Calculated properties

Pd₂Ni₁₂Ge₇ (P6̄, hexagonal), neutral Pd vacancy defect (site 1 of 2), 42-atom simulation cell by optB86b-vdW => DOS near EF (about ±0.4 eV) 0.454 states/eV per atom
Ta5VC3 (P3m1), neutral Ta vacancy (site 3 of 5), 36-atom cell, from the pure elements by GGA-PBEsol => formation energy 5.17 eV
CuAuAl₂Se₄ (I4̄, tetragonal) by HSE => theoretical VBM–CBM gap 1.81 eV
Pd₃Cu₇ (P1̄, triclinic) by HSE => DOS near EF (about ±0.4 eV) 0.221 states/eV per atom
LaRh₂Zn₅ (Immm, orthorhombic), Zn-site Ag (9-fold site), 1 out of 20 by HISS => DOS near EF (about ±0.4 eV) 0.357 states/eV per atom
Y₃Cu₂Pd₂Ga₄ (Cm, monoclinic) by PET-MAD-S 1.6 (machine-learned potential) => E_f -0.71 eV per atom
V₃Co₇ (C2/m, monoclinic) by r²SCAN => minimum interatomic distance 2.394 Å
RhNi3Se8 (P-3m1), neutral Ni interstitial, 36-atom cell by DFT-LDA => DOS near EF (about ±0.4 eV) 0.476 states/eV per atom
RbNaSe (P4/nmm, tetragonal), (100) face, 12.0 Å slab by LAK => ionization potential 3.99 eV
Ba₂CaSeO₆ (Fm3̄m, cubic), (110) face, 11.5 Å slab by r²SCAN => ionization potential 5.20 eV
La2Ni2GeSi (P4mm), neutral Ni-on-Ge antisite, 24-atom cell by HSE => DOS near EF (about ±0.4 eV) 0.548 states/eV per atom
orthorhombic perovskite KNbO₃, O-site N (5-fold site), 1 out of 24 by HSEsol => theoretical energy of the lowest unoccupied state relative to the highest occupied state 1.694 eV, net spin magnetic moment per cell 1 μ_B, largest on-site spin moment 0.685 μ_B
rhombohedral perovskite LaAlO₃, Al-site Ta, 1 out of 8 by r²SCAN (remark: doubtful: differences from other cells or methods may come from unequal k-meshes, smearings or other settings) => largest on-site spin moment 0.680 μ_B
Pt₂Ag₃, (110)-oriented film, roughly 9 Å in thickness, corresponding to a {210} face of the cubic parent by GGA-PBEsol => DOS near EF (about ±0.2 eV) 0.590 states/eV per atom
CoAg₂Cu₃ (P3̄m1, trigonal), (101̄0) face, 9.2 Å slab by DFT-LDA => DOS near EF (about ±0.2 eV) 0.961 states/eV per atom, largest on-site spin moment 0.000 μ_B
Co₇Al (Fm3̄m, cubic) by DFT-LDA => DOS near EF (about ±0.4 eV) 1.534 states/eV per atom, spin polarization ratio near the Fermi energy -42.25 %, largest on-site spin moment 1.360 μ_B
Ta3NbC2N2 (P-6m2), (11-20) surface, 7.4 Å film by GGA-PBEsol => theoretical VBM–CBM gap 0.00 eV
HgP₂ (P4₃2₁2, tetragonal), (001) face, 4.9 Å slab by HISS => ionization potential 5.29 eV
ordered Ga₀.₅Al₁.₅NP (Cm, monoclinic), (010) face, 6.9 Å slab by HSE => E_vac − E_CBM 3.32 eV
La₂OS₂ (Ibam, orthorhombic), neutral La interstitial, 30-atom cell, chemical potentials of the pure elements by SCAN+rVV10 (remark: doubtful: it includes the strain energy of another functional's geometry) => formation energy 2.70 eV
Sc₄BiSb₂ (I4̄2d, tetragonal), neutral interstitial H atom, 28-atom simulation cell by r²SCAN => DOS near EF (about ±0.4 eV) 0.877 states/eV per atom
Sr₂BiF₂ (I4/mmm, tetragonal) by GGA-PBEsol (remark: without LO-TO splitting) => highest optical phonon frequency at Γ 301 cm⁻¹
Sc2Fe2CSn2 (C2/m), (010) surface, 8.4 Å film by HSE => work function 3.85 eV
Ti₃AlC (R3̄m, rhombohedral), Al-site Tl, 1 out of 7 by r²SCAN => substitution energy 0.59 eV